Computed values

Compound	Symmetry	Theory	Result
CeCo₂Si₂	I4/mmm	DFT-r2SCAN	formation energy from the elements -0.70 eV atom⁻¹
Sc<sub>4</sub>GeSiC	Cmcm, #63	DFT-r2SCAN	Fermi-level DOS projected onto Sc 3d orbitals (per eV per Sc atom) 0.11; Fermi-level DOS projected onto Ge 4s orbitals (per eV per Ge atom) 0.002; Fermi-level DOS projected onto Ge 4p orbitals (per eV per Ge atom) 0.040; Fermi-level DOS projected onto Si 3p orbitals (per eV per Si atom) 0.040; Fermi-level DOS projected onto C 2p orbitals (per eV per C atom) 0.015